Relaxed structures from a DFT study of S substituting for Sc at the coincidence interface of Al3Sc(111) with Ti(0001)

They can include metastable forms and reference structures, such as a clean host or a free molecule. Learned potentials proposed many of the starting structures, and made any amorphous part.

A slab (Al54SSc17Ti48, net moment 11.4 μB), relaxed in r2SCAN with the first 24 atoms held:
120
Lattice="8.6688 5.0049 0 -8.6688 5.0049 0 0 0 34.34" pbc="T T F"
Ti -2.883 1.686 13.433
Ti -0.016 1.686 13.433
Ti 2.897 1.686 13.433
Ti -1.449 4.169 13.433
Ti 4.33 4.169 13.433
Ti -2.906 6.691 13.433
Ti 0.007 6.691 13.433
Ti 2.873 6.691 13.433
Ti 1.44 9.174 13.433
Ti -4.339 4.182 13.634
Ti 1.44 4.182 13.634
Ti 7.22 4.182 13.634
Al -1.449 0.899 15.823
Al -2.848 3.321 15.823
Al -0.051 3.321 15.823
Al 2.932 3.321 15.823
Al 5.728 3.321 15.823
Al -4.339 5.904 15.823
Al 1.44 5.904 15.823
Al 0.042 8.326 15.823
Al 2.839 8.326 15.823
Sc 1.44 0.845 15.938
Sc -1.449 5.85 15.938
Sc 4.33 5.85 15.938
S -0.757 6.245 4.85
Ti 1.29 7.428 6.244
Ti -2.759 5.09 6.37
Ti 1.46 2.464 6.518
Ti -4.347 2.563 6.51
Ti -5.742 4.982 6.51
Ti 5.744 5.053 6.517
Ti -0.04 0.057 6.579
Ti -1.46 2.51 6.574
Ti 4.324 2.5 6.577
Ti 0.1 4.926 6.606
Ti 2.911 4.958 6.578
Ti -1.472 7.649 6.605
Ti 2.822 6.718 8.633
Ti 1.441 9.111 8.633
Ti 2.846 1.645 8.745
Ti -4.281 4.214 8.717
Ti -1.481 4.2 8.747
Ti -2.891 6.643 8.747
Ti 0.026 6.701 8.73
Ti 5.727 6.665 8.743
Ti 0.009 1.718 8.764
Ti 1.486 4.122 8.831
Ti 4.372 4.171 8.765
Ti 7.191 4.248 8.83
Ti -1.455 2.51 11.139
Ti 4.326 2.508 11.139
Ti 1.447 7.52 11.087
Ti -4.344 2.551 11.211
Ti 1.45 2.556 11.234
Ti -5.753 4.99 11.21
Ti -2.923 4.997 11.198
Ti 0.023 4.991 11.218
Ti 2.861 5.017 11.219
Ti 5.817 5.001 11.233
Ti -1.456 7.553 11.219
Ti -0.013 9.996 11.219
Al -2.877 1.691 18.223
Al -0.022 1.691 18.224
Al 2.903 1.691 18.221
Sc -4.339 4.183 18.249
Al -1.45 4.161 18.222
Sc 1.44 4.183 18.249
Al 4.33 4.16 18.22
Sc 7.219 4.182 18.249
Al -2.911 6.696 18.223
Al 0.013 6.697 18.222
Al 2.868 6.696 18.223
Al 1.44 9.166 18.221
Al -0.009 0.014 20.618
Al -4.34 2.521 20.617
Sc -1.451 2.517 20.595
Al 1.438 2.521 20.617
Sc 4.328 2.518 20.59
Al -5.784 5.019 20.615
Al -2.897 5.018 20.617
Al -0.005 5.019 20.617
Al 2.881 5.019 20.616
Al 5.775 5.02 20.617
Al -1.45 7.526 20.615
Sc 1.439 7.522 20.59
Al -1.452 0.854 22.983
Sc 1.433 0.856 22.986
Al 2.879 3.35 22.97
Al -5.782 3.351 22.967
Al -2.894 3.353 22.983
Al -0.009 3.352 22.983
Al 5.77 3.359 22.969
Al -4.337 5.854 22.969
Sc -1.453 5.851 22.988
Al 1.433 5.855 22.968
Sc 4.332 5.86 22.987
Al -0.005 8.364 22.968
Sc -4.356 4.198 25.299
Sc 1.447 4.199 25.299
Sc 7.215 4.176 25.3
Al 2.85 1.679 25.366
Al -7.241 4.222 25.361
Al 4.331 4.222 25.362
Al -2.879 6.674 25.364
Al -0.03 6.673 25.362
Al 2.908 6.685 25.363
Al -2.873 1.703 25.478
Al -0.035 1.703 25.475
Al -1.454 4.161 25.477
Al 1.47 2.453 27.72
Sc 4.322 2.527 27.657
Al -8.599 5.035 27.716
Al 5.686 5.031 27.719
Al -2.86 5.097 27.721
Al -0.052 5.098 27.717
Sc 1.433 7.533 27.654
Al 4.285 7.459 27.719
Al -5.79 5.029 27.825
Al 2.876 5.029 27.827
Al -1.455 7.536 27.826
